| crystal | symmetry | method | remark | result |
|---|---|---|---|---|
| monoclinic ordered Cd0.75Hg0.25S0.75Se0.25 | Cm | Stillinger-Weber (force field) | - | shear modulus (Hill average) 34.29 GPa; Young's modulus (Hill average) 86.48 GPa; Poisson's ratio (Hill average) 0.261; longitudinal speed of sound in a polycrystal 4.282 km/s; transverse speed of sound in a polycrystal 2.436 km/s; elastic Debye temperature 273.5 K |
| hexagonal ordered Ba0.5Ca0.5P | P-6m2 | BEEF-vdW | - | shear modulus (Hill average) 26.07 GPa; Young's modulus (Hill average) 65.01 GPa; elastic constant C11 79.35 GPa; elastic constant C12 33.37 GPa; elastic constant C13 19.27 GPa; elastic constant C33 83.39 GPa |
| orthorhombic Na2SnCl4 | Cmmm | LDA | - | shear modulus (Hill average) 11.54 GPa; Young's modulus (Hill average) 29.68 GPa; Poisson's ratio (Hill average) 0.286; longitudinal speed of sound in a polycrystal 3.549 km/s; transverse speed of sound in a polycrystal 1.943 km/s; elastic Debye temperature 224.3 K |
| cubic CaY2O4 | Fd-3m | r2SCAN | - | shear modulus (Hill average) 49.54 GPa; Young's modulus (Hill average) 130.7 GPa; elastic constant C11 166.9 GPa; elastic constant C12 97.13 GPa; elastic constant C44 62.67 GPa; Poisson's ratio (Hill average) 0.319 |
| orthorhombic MgAuAg3 | Cmcm | MACE-MPA-0 (machine-learned potential) | - | shear modulus (Hill average) 27.11 GPa; Young's modulus (Hill average) 73.25 GPa; Poisson's ratio (Hill average) 0.351; longitudinal speed of sound in a polycrystal 3.426 km/s; transverse speed of sound in a polycrystal 1.641 km/s; elastic Debye temperature 209.7 K |
| Sc4IrRh3Pt4Zn4 | P-43m | PET-OMat-S (machine-learned potential) | - | shear modulus (Hill average) 43.86 GPa; Young's modulus (Hill average) 120.2 GPa; highest zone-centre vibration of the computed cell 290.4 cm⁻¹; energy of mixing from ScRhPtZn and ScIrPtZn in the F-43m structure -0.033 meV/atom; Poisson's ratio (Hill average) 0.371 |
| tetragonal Sc5Sb4S | I4/mmm | PET-MAD-S 1.6 (machine-learned potential) | - | shear modulus (Hill average) 35.66 GPa; Young's modulus (Hill average) 91.01 GPa; elastic constant C11 114.7 GPa; elastic constant C12 62.82 GPa; elastic constant C13 26.00 GPa; elastic constant C33 151.2 GPa |
| monoclinic ordered In0.6Ga0.4As0.8Sb0.2 | Cm | PBEsol | - | shear modulus (Hill average) 29.80 GPa; Young's modulus (Hill average) 76.08 GPa; Poisson's ratio (Hill average) 0.277; Vickers hardness (empirical estimate) 4.499 GPa; longitudinal speed of sound in a polycrystal 4.165 km/s; transverse speed of sound in a polycrystal 2.315 km/s |
| TiTa2Te4 | C2/m | PET-OMat-S (machine-learned potential) | - | shear modulus (Hill average) 41.18 GPa; Young's modulus (Hill average) 102.6 GPa; Poisson's ratio (Hill average) 0.246; longitudinal speed of sound in a polycrystal 3.676 km/s; transverse speed of sound in a polycrystal 2.135 km/s; elastic Debye temperature 244.0 K |
| Rb2ReBr6 | Fm-3m | r2SCAN | not the ground state | shear modulus (Hill average) 7.63 GPa; Young's modulus (Hill average) 19.36 GPa; elastic constant C11 21.25 GPa; elastic constant C12 10.26 GPa; elastic constant C44 9.51 GPa; largest spin moment on one atom 2.299 μB |
| CaPo | Fm-3m | PBEsol | - | shear modulus (Hill average) 21.93 GPa; Young's modulus (Hill average) 54.76 GPa; elastic constant C11 83.70 GPa; elastic constant C12 12.58 GPa; elastic constant C44 15.70 GPa; Poisson's ratio (Hill average) 0.248 |
| Rb2Mg2BiAs | Imma | PET-OMat-S (machine-learned potential) | - | shear modulus (Hill average) 11.93 GPa; Young's modulus (Hill average) 29.12 GPa; highest zone-centre vibration of the computed cell 265.3 cm⁻¹; energy of mixing from RbMgAs and RbMgBi in the P4/nmm structure 16.20 meV/atom; Poisson's ratio (Hill average) 0.220; longitudinal speed of sound in a polycrystal 2.840 km/s |